Q: What does PBEsol+D3(BJ) give for chalcopyrite CuGaSe$_2$?
A: The calculated E$_{LUMO}$ − E$_{HOMO}$ is 0.050 eV.

Task: estimate the r2SCAN result for a neutral Fe vacancy in VFeSb (F-43m) (24-atom cell) (remark: doubtful).
Answer: calculated E$_{LUMO}$ − E$_{HOMO}$ 0.000 eV

Task: estimate the PBE0 result for the Cl$_{O}$ defect in tetragonal scheelite BiVO$_4$ (dopant: Cl, 6.25%).
Answer: calculated E$_{LUMO}$ − E$_{HOMO}$ 3.305 eV and M$_{tot}$ per cell 1 μ_B

Task: estimate the rev-vdW-DF2 result for the N$_{O}$ defect (4-fold site) in Ba$_2$ZrPbO$_6$ (I4/m) (dopant: N, 8.33%).
Answer: calculated E$_{LUMO}$ − E$_{HOMO}$ 0.000 eV

Q: What does PBEsol give for NbP (I4$_1$md) (-2% biaxial strain in the (001) plane)?
A: The calculated E$_{LUMO}$ − E$_{HOMO}$ is 0.000 eV.

Q: What does HSE06@PBE give for the neutral fluorine interstitial in InGaAl₂O₆ (P1) (30 atoms/cell)?
A: The calculated E$_{LUMO}$ − E$_{HOMO}$ is 1.774 eV, the M$_{tot}$ per cell is 1 μ_B and the largest single-site spin moment (m$_{max}$) is 0.320 μ_B.

Q: What does rev-vdW-DF2 give for the Va$_{C}^{0}$ defect (site 1 of 2) in graphite (C) (P6$_3$/mmc) (supercell of 36 atoms) (remark: doubtful: the moment doesn't fit the electron count, so bands are partly filled on this k-mesh)?
A: The calculated E$_{LUMO}$ − E$_{HOMO}$ is 0.000 eV.

Task: estimate the PBEsol result for B substituting for Si (site 1 of 7) in GeSi7 (Pm) (1 in 28).
Answer: calculated E$_{LUMO}$ − E$_{HOMO}$ 0.000 eV

Q: What does GFN1-xTB (tight binding) give for the Va$_{Ge}^{0}$ defect (next to 2 Ge and 2 Sn) in SnSi$_3$Ge$_4$ (Pm) (supercell of 32 atoms)?
A: The calculated E$_{LUMO}$ − E$_{HOMO}$ is 0.000 eV.

Task: estimate the LDA+SOC result for the Sb$_{S}$ defect (site 1 of 4) in Zn$_3$S$_2$Se (Cm) (dopant: Sb, 25%).
Answer: calculated E$_{LUMO}$ − E$_{HOMO}$ 0.000 eV

Task: estimate the PBE result for the O$_{i}^{0}$ defect in Cu$_2$InGaO$_4$ (P$\bar{6}$m2) (supercell of 48 atoms).
Answer: calculated E$_{LUMO}$ − E$_{HOMO}$ 0.143 eV

Task: estimate the revPBE+D3(BJ) result for the Ga$_{In}^{0}$ defect in InGa$_2$As$_3$ (Cm) (in-plane biaxial strain of +0.8%, (10$\bar{1}$0) orientation (pseudocubic {211}), 24-atom simulation cell) (remark: doubtful: the k-points may have missed a band edge, or a crossing of bands).
Answer: calculated E$_{LUMO}$ − E$_{HOMO}$ 0.020 eV

Task: estimate the PBEsol result for S substituting for Sb in Ga3As2Sb (P3m1) (1 in 4).
Answer: calculated E$_{LUMO}$ − E$_{HOMO}$ 0.000 eV

Q: What does PBE give for Al2NP (R3m) (under +0.75% of biaxial strain in the (0001) plane (on the ordered crystal's own axes))?
A: The calculated E$_{LUMO}$ − E$_{HOMO}$ is 0.000 eV and the calculated maximum gap around the Fermi energy is 0.243 eV.

Q: What does PBE give for SiGe (P-3m1)?
A: The calculated E$_{LUMO}$ − E$_{HOMO}$ is 0.029 eV.

Q: What does PBE+D4 give for a neutral S vacancy (site 1 of 2) in Ga4TeSeS2 (P3m1) (32-atom cell)?
A: The calculated E$_{LUMO}$ − E$_{HOMO}$ is 0.000 eV.

Task: estimate the PBEsol result for the Cr$_{Mn}$ defect in MnFe$_2$Al (I4/mmm) (substitution level 1/8) (remark: doubtful: the moment doesn't fit the electron count, so bands are partly filled on this k-mesh).
Answer: calculated E$_{LUMO}$ − E$_{HOMO}$ 0.000 eV

Task: estimate the PBEsol result for In2Ga8As5Sb5 (P1).
Answer: calculated E$_{LUMO}$ − E$_{HOMO}$ 0.015 eV

Q: What does r2SCAN give for the P$_{Se}$ defect (site 1 of 3) in HfSSe (P3m1) (substitution level 1/12)?
A: The calculated E$_{LUMO}$ − E$_{HOMO}$ is 0.000 eV.

Q: What does r²SCAN+rVV10 give for the C$_{N}$ defect (site 7 of 7) in GaSc$_4$Al$_2$N$_7$ (I4mm) (dopant: C, 7.14%)?
A: The calculated E$_{LUMO}$ − E$_{HOMO}$ is 0.000 eV.

Task: estimate the GFN1-xTB (tight binding) result for the Sb$_{Se}$ defect (site 4 of 4) in Td-WSe$_2$ (dopant: Sb, 12.5%).
Answer: calculated E$_{LUMO}$ − E$_{HOMO}$ 0.000 eV

Task: estimate the LDA result for the Ga$_{Zn}$ defect (site 1 of 3) in Hg$_2$Zn$_3$S$_2$Te$_3$ (Cm) (substitution level 1/9).
Answer: calculated E$_{LUMO}$ − E$_{HOMO}$ 0.000 eV

Task: estimate the PBE result for AgAlSSe (R3m) (under +3% of biaxial strain in the (0001) plane (on the ordered crystal's own axes)).
Answer: calculated E$_{LUMO}$ − E$_{HOMO}$ 0.000 eV

Task: estimate the PBE result for Ba2Sr2MoRuO8 (C2).
Answer: calculated E$_{LUMO}$ − E$_{HOMO}$ 0.178 eV